| Crystal | System | Method | Remark | Result |
|---|---|---|---|---|
| α-cristobalite SiO2(101) at a single-silanol coverage of 4.9 groups/nm² | etch step (*O)SiF3 + CH2F2(g) → *OCH2F + SiF4(g) (CH2F2 breaking the last Si-O back bond; once the site has reacted with 2 HF), in-plane cell area of 1.63 nm² | r2SCAN+rVV10 | this method missed its lab check on barriers | energy barrier from the adsorbed reactants to the transition state 2.39 eV; barrier height relative to the separated reactants 1.95 eV; E(TS) − E(adsorbed products) 2.51 eV |
| α-AlF3(11-20) | ligand transfer F* + Sn(acac)2 → acac* + SnF(acac), which hands acac to a top Al atom (originally bonded to 5 F), 1.39 nm² cell | rev-vdW-DF2//r2SCAN+rVV10 | r2SCAN+rVV10 missed its lab check on barriers; a higher saddle may lie on the way; a lower path may exist; the saddle may be that of another motion | intrinsic activation energy (relative to the adsorbed reactant) 1.05 eV; TS energy relative to separated reactants -0.99 eV; E_a,reverse relative to an intermediate 1.03 eV |
| bare TiN(100) | reaction MoF6 → MoF6* (between the inhibitors) at a full inhibitor layer of ethanol (bound by EtOH → C2H5O* + ½ H2; 6.7 per nm²), 1.78 nm² cell | r2SCAN+rVV10 | not checked against measurements; its electronic state is in doubt; the adsorbed precursor is ionized, so this holds only at about one per cell; the top may be a constrained point on the way into the layer | E_a from the adsorbed state 0.89 eV |
| amorphous TiO2 film surface with an areal OH density of 4.1/nm² | reaction O-[C4H12NSi]* + MoCl5 → O-MoCl4* + [C4H12NSi]Cl* at a full inhibitor layer of bis(dimethylamino)dimethylsilane (bound by SiMe2(NMe2)2 + H* → SiC4H12N* + C2H7N; 2.0 per nm²), supercell area of 1.46 nm² | optB88-vdW//r2SCAN+rVV10 | not checked against measurements; one patch of a glass that a learned potential made; the adsorbed precursor is ionized, so this holds only at about one per cell | E_a from the adsorbed state 1.08 eV |
| Ge(001)-(2×1)-Cl surface | reaction SiCl2(g) + Cl* → SiCl3* (insertion in a surface bond) at a surface Ge atom, surface supercell of 2.56 nm² | ωB97M-V//r2SCAN+rVV10 with a CCSD(T) cluster correction | not checked against measurements | activation barrier from the adsorbed state 0.27 eV; transition state energy with respect to the isolated reactants -0.01 eV; backward reaction barrier 2.21 eV; maximum uphill energy along the reaction pathway, from any state to any later one 0.27 eV |
| Ge monolayer on Si(001)-(2×1), bare except at the reaction site | reaction BH* → B* + H* (decomposition of an adsorbed fragment; the group's H moves to a surface Ge atom that is three or more bonds from its site) bridging neighbouring atoms of two dimers in one row (Ge and Ge), surface supercell of 2.36 nm² | rev-vdW-DF2//r2SCAN+rVV10 | r2SCAN+rVV10 missed its lab check on barriers; a lower path may exist; a spin crossing wasn't calculated; a state with two lone dangling bonds may have a lower, spin-polarized form; the reference surface relaxed to a lower form; the surface rearranged as it relaxed | barrier height 2.40 eV |
| otherwise H-covered Si(001)-2×1, strained by −1.5% in its plane | reaction Cl* + H* → HCl(g) (recombinative desorption) with one atom from each of two neighbouring top atoms that aren't dimerised (SiH-Cl and SiH-H), 2.29 nm² cell | r2SCAN+rVV10 | this method missed its lab check on barriers; a lower path may exist | barrier height 2.08 eV; reverse activation barrier measured from the adsorbed final state 1.31 eV |
| hydrogenated amorphous silicon, with 10% H (modelled as H12Si108) | reaction Si-Si + NH3 → Si-NH2 + H-Si of one molecule with one Si-Si bond, at the bond with the lowest transition state found | PBE0-D3(BJ) on r2SCAN+rVV10 geometries | barely checked against measurements; a learned potential made the glass; probably about 0.2 eV too low, to judge by coupled cluster on molecules; includes the molecule's move from another atom, where it may react more easily | transition-state energy above the molecule's lowest state beside the bond 1.73 eV |